r2SCAN+U run on Rb2Ti2O5 [C2/m], (001) surface finished: adsorption energy of atomic hydrogen on a surface anion = 0.81 eV
r2SCAN+rVV10 run on tetragonal barium zirconium titanium oxide Ba8ZrTi7O24(2 1 1) [I4mm] finished: surface energy γ = 1.46 J m⁻²
r2SCAN, Reuss's bound at 300 K run on orthorhombic molybdenum digermanide [Pnma] finished: B_R (300 K, r2SCAN) = 165.5 GPa
r2SCAN+rVV10 run on tetragonal magnesium beryllium tin arsenide MgBeSn2As4(1 0 0) [I-4] finished: surface energy γ = 0.98 J m⁻²